Formula	Symmetry	Case	Functional	Remark	Result
RhNa₂CsCl₆	R3̄	at 4 GPa	r²SCAN	-	change in volume -19.20 %
CaTlSbBr2Cl4	C2	+1.5% uniaxial strain along [001]	r²SCAN	without LO-TO splitting	highest zone-center phonon frequency 240 cm-1